Calculated properties

Within revTPSS, TiMn [Pm-3m] is found to have an average volume per atom of 13.0 Å3/atom.

Sr3Ga3N5 [C2/c] was studied in r2SCAN, where its average volume per atom equals 15.6 Å3/atom.

SrNiGe2 [Cmcm] was studied in r2SCAN, where its average volume per atom equals 19.7 Å3/atom.

Hg3SeS2 [C2] was studied in HSEsol, where its average volume per atom equals 24.4 Å3/atom.